1. Cs2AgF4 (I4/mmm): DFT (r2SCAN) density of states within about 0.2 eV of the Fermi level 0.447 states/eV per atom
2. trigonal Zr₂S₃ (P3̄1c, #163), neutral point defect V_Zr (site 1 of 3), simulation box of 40 atoms: hybrid DFT (HSE06) density of states within about 0.4 eV of the Fermi level 0.278 states/eV per atom
3. Ca4Pt3 (R-3m), (10-11) surface, 12.4 Å film: MACE-MPA-0 (machine-learned potential) surface energy 0.71 J/m²
4. monoclinic Ba₂CN₂I₂ (C2/m, #12): DFT (r2SCAN) hole mass (harmonic mean over directions) 1.312 m_e
5. monoclinic PdCuBr₆ (C2/m, #12): PET-OMat-S (machine-learned potential) (remark: doubtful: it includes the strain energy of another functional's geometry) formation energy -0.38 eV per atom
6. tetragonal BaSr₃S₄ (P4/mmm, #123): hybrid DFT (HSE06) calculated smallest direct gap 3.289 eV, hole mass (harmonic mean over directions) 0.543 m_e
7. cubic AuCr₄GaS₈ (F4̄3m, #216), point defect Zn_Au, sublattice concentration 1/4: DFT (PBEsol) (remark: not the ground state) density of states within about 0.4 eV of the Fermi level 0.130 states/eV per atom, net spin moment of the cell 47 μB, largest spin moment on one atom 2.711 μB
8. cubic CaAg₄Bi (F4̄3m, #216): DFT (PBEsol) volume 20.7 Å³ per atom